Simulation summary

We ran B2GP-PLYP-D3(BJ)//ωB97X-D3(BJ) on the gas-phase dissociative ionization e⁻ + SnCl4(py) → SnCl3(py) + Cl⁺ + 2 e⁻ (py: pyridine) (remark: not checked against measurements) and found that its thermochemical threshold energy at 0 K is 16.20 eV.
When the electron-induced loss of a singly charged hydrogen cation from gas-phase SnH(NH2)2 leaving neutral Sn(NH2)2 and 2 free electrons is calculated with r²SCAN-D4//ωB97X-D3(BJ) (remark: not checked against measurements), the thermochemical threshold energy at 0 K is 14.77 eV.
When the NBr + Cl⁻ channel of DEA to gaseous NClBr is calculated with r²SCAN-D4//ωB97X-D3(BJ) (remark: not checked against measurements), the thermochemical threshold energy at 0 K is -1.45 eV.
We ran ωB97M-V//ωB97X-D3(BJ) on the gas-phase dissociative electron attachment e⁻ + Ru(acac)(cod) → Ru(cod) + acac⁻ (acac: acetylacetonato, cod: 1,5-cyclooctadiene) (remark: not checked against measurements) and found that its thermochemical threshold energy at 0 K is 1.55 eV.
We ran B2GP-PLYP-D3(BJ)//ωB97X-D3(BJ) on the dissociative attachment of a free electron to IrH2 (gas phase, products IrH⁻ and H) (remark: not checked against measurements; spin-contaminated) and found that its thermochemical threshold energy at 0 K is 1.82 eV.
When the gas-phase dissociative ionization e⁻ + GeF4(py) → GeF3(py) + F⁺ + 2 e⁻ (py: pyridine) is calculated with ωB97M-V//ωB97X-D3(BJ) (remark: not checked against measurements), the thermochemical threshold energy at 0 K is 22.76 eV.
When the gas-phase dissociative electron attachment e⁻ + SnMe3(OH) → SnMe2(OH)⁻ + CH3 is calculated with ωB97M-V//ωB97X-D3(BJ) (remark: not checked against measurements), the thermochemical threshold energy at 0 K is 1.06 eV.
When the gas-phase dissociative ionization e⁻ + SiI(NMe2)2 → SiI(NMe2)⁺ + NMe2 + 2 e⁻ is calculated with PBE0-D3(BJ)//ωB97X-D3(BJ) (remark: not checked against measurements), the thermochemical threshold energy at 0 K is 10.15 eV.